With r2SCAN, we obtain for Ca$_2$Au$_7$Ga$_2$ in C2/m, #12 an average volume of calcium atoms by Bader partitioning of 13.9 Å3, an average volume of gold atoms by Bader partitioning of 23.8 Å3 and an average volume of gallium atoms by Bader partitioning of 16.1 Å3.
With r²SCAN+U, we obtain for Sr$_2$NbMoO$_6$ in Fm$\bar{3}$m, #225 an average volume of strontium atoms by Bader partitioning of 16.7 Å3, an average volume of niobium atoms by Bader partitioning of 8.7 Å3, an average volume of molybdenum atoms by Bader partitioning of 11.3 Å3 and an average volume of oxygen atoms by Bader partitioning of 13.2 Å3.
With r²SCAN+rVV10, we obtain for Rb$_2$Pu$_2$ZrTe$_6$ in C2/m, #12 an average volume of rubidium atoms by Bader partitioning of 30.5 Å3, an average volume of plutonium atoms by Bader partitioning of 23.3 Å3, an average volume of zirconium atoms by Bader partitioning of 15.4 Å3 and an average volume of tellurium atoms by Bader partitioning of 48.7 Å3.
Calculations on CePd5Ge3 in Pnma with r2SCAN yield an average volume of cerium atoms by Bader partitioning of 20.3 Å3, an average volume of palladium atoms by Bader partitioning of 17.6 Å3 and an average volume of germanium atoms by Bader partitioning of 15.2 Å3.
With r2SCAN, we obtain for Li$_4$Pb$_3$O$_8$ in R$\bar{3}$m, #166 an average volume of lithium atoms by Bader partitioning of 3.5 Å3, an average volume of lead atoms by Bader partitioning of 13.7 Å3 and an average volume of oxygen atoms by Bader partitioning of 16.7 Å3.
Calculations on La$_3$NiSn in P6$_3$/mmc, #194 with r2SCAN yield an average volume of lanthanum atoms by Bader partitioning of 26.1 Å3, an average volume of nickel atoms by Bader partitioning of 20.6 Å3 and an average volume of tin atoms by Bader partitioning of 44.3 Å3.
With r2SCAN, we obtain for Ca3Pd7B2 in R-3m an average volume of calcium atoms by Bader partitioning of 13.8 Å3, an average volume of palladium atoms by Bader partitioning of 20.4 Å3 and an average volume of boron atoms by Bader partitioning of 7.4 Å3.
Calculations on Sr$_3$RhAu in P2$_1$/c, #14 with r2SCAN yield an average volume of strontium atoms by Bader partitioning of 23.4 Å3, an average volume of rhodium atoms by Bader partitioning of 41.5 Å3 and an average volume of gold atoms by Bader partitioning of 46.5 Å3.